First-principles data

We ran DFT-r2SCAN on rhombohedral cesium gadolinium sulfate (CsGd(SO4)2) (space group R32, no. 155) and found that its effective DOS Nv (T = 300 K) is 1.8e+21 per cm³, its spacing between the uppermost valence band and the next one of like spin is 0.00 eV and its energy separation between the spin-up and spin-down valence-band maxima is 0.00 eV.

We ran r2SCAN+U+rVV10 on triclinic VSn2TlBr8 (space group P-1, no. 2) and found that its effective DOS Nv (T = 300 K) is 1.5e+20 per cm³, its spacing between the uppermost valence band and the next one of like spin is 0.13 eV and its energy separation between the spin-up and spin-down valence-band maxima is 0.08 eV.

We ran r2SCAN+U+rVV10 on KFeH4P4O14 (space group P-1) and found that its effective DOS Nv (T = 300 K) is 1.1e+21 per cm³ and its spacing between the uppermost valence band and the next one of like spin is 0.12 eV.

We ran r2SCAN+U on MnPO4 (space group Pnma) and found that its effective DOS Nv (T = 300 K) is 1.9e+20 per cm³, its spacing between the uppermost valence band and the next one of like spin is 0.00 eV and its energy separation between the spin-up and spin-down valence-band maxima is 0.86 eV.

We ran DFT-r2SCAN on cubic NpP2O7 and found that its effective DOS Nv (T = 300 K) is 3.5e+20 per cm³, its spacing between the uppermost valence band and the next one of like spin is 0.00 eV and its energy separation between the spin-up and spin-down valence-band maxima is 1.67 eV.

When rhombohedral CrY3O6 (space group R-3, no. 148) is calculated with r2SCAN+U, the effective DOS Nv (T = 300 K) is 5.4e+20 per cm³, the spacing between the uppermost valence band and the next one of like spin is 0.00 eV and the energy separation between the spin-up and spin-down valence-band maxima is 1.14 eV.

We ran r2SCAN+U on orthorhombic iron(II,III) oxide (Fe3O4) (space group Imma, no. 74) and found that its effective DOS Nv (T = 300 K) is 1e+20 per cm³, its spacing between the uppermost valence band and the next one of like spin is 0.00 eV and its energy separation between the spin-up and spin-down valence-band maxima is 0.94 eV.

We ran r2SCAN+rVV10 on orthorhombic UTlSeS2 (space group Pmmn, no. 59) and found that its effective DOS Nv (T = 300 K) is 1.1e+20 per cm³, its spacing between the uppermost valence band and the next one of like spin is 0.00 eV and its energy separation between the spin-up and spin-down valence-band maxima is 0.01 eV.

When spinel magnesium thiochromite is calculated with DFT-r2SCAN, the effective DOS Nv (T = 300 K) is 8.2e+20 per cm³, the spacing between the uppermost valence band and the next one of like spin is 0.00 eV and the energy separation between the spin-up and spin-down valence-band maxima is 0.21 eV.

When tetragonal AlNiMg30O32 (space group P4/mmm, no. 123) is calculated with r2SCAN+U, the effective DOS Nv (T = 300 K) is 8.2e+20 per cm³, the spacing between the uppermost valence band and the next one of like spin is 1.06 eV and the energy separation between the spin-up and spin-down valence-band maxima is 1.00 eV.

When CsPdTc2O8 (space group C2/m) is calculated with DFT-r2SCAN, the effective DOS Nv (T = 300 K) is 3.1e+20 per cm³, the spacing between the uppermost valence band and the next one of like spin is 1.12 eV and the energy separation between the spin-up and spin-down valence-band maxima is 0.43 eV.

When orthorhombic PuCuTlS3 (space group Cmcm, no. 63) is calculated with DFT-r2SCAN, the effective DOS Nv (T = 300 K) is 1.7e+20 per cm³, the spacing between the uppermost valence band and the next one of like spin is 0.06 eV and the energy separation between the spin-up and spin-down valence-band maxima is 0.24 eV.

When monoclinic V2PaNa3Te6 (space group C2/m, no. 12) is calculated with r2SCAN+rVV10, the effective DOS Nv (T = 300 K) is 6.6e+20 per cm³, the spacing between the uppermost valence band and the next one of like spin is 0.00 eV and the energy separation between the spin-up and spin-down valence-band maxima is 0.49 eV.

When triclinic C9H14GdN3O10 (space group P-1, no. 2) is calculated with r2SCAN+rVV10, the effective DOS Nv (T = 300 K) is 7.2e+20 per cm³, the spacing between the uppermost valence band and the next one of like spin is 0.00 eV and the energy separation between the spin-up and spin-down valence-band maxima is 0.02 eV.

We ran r2SCAN+rVV10 on trigonal NpInNaBr6 (space group P-31c, no. 163) and found that its effective DOS Nv (T = 300 K) is 9.1e+18 per cm³, its spacing between the uppermost valence band and the next one of like spin is 0.46 eV and its energy separation between the spin-up and spin-down valence-band maxima is 0.13 eV.

We ran r2SCAN+U on YbMnF5 (space group C2/c) and found that its effective DOS Nv (T = 300 K) is 2.3e+20 per cm³, its spacing between the uppermost valence band and the next one of like spin is 0.30 eV and its energy separation between the spin-up and spin-down valence-band maxima is 1.56 eV.